DFT results

alpha-cristobalite SiO<sub>2</sub> (101) surface carrying 4.9 × 10¹⁴ single silanols/cm², band of the skeletal bend at Zr bonded to three N and two O (mixed with the torsion of CH3 bonded to N; skeletal bend at N bonded to two C and Zr; one mode per cell) at the reacting site after the step Hf-O-H* + Zr(NMe2)4 → Hf-O-Zr(NMe2)3* + HNMe2 (earlier: HfCl4 binds at O-H and loses Cl as HCl, then H2O replaces the grafted group's Cl with OH, releasing HCl (three times)), 1.6 nm² per periodic cell | r2SCAN+rVV10 (remark: the product may have lower forms; less sure, as it couples to atoms that were held) | band composition (share of the assigned motion): 27 %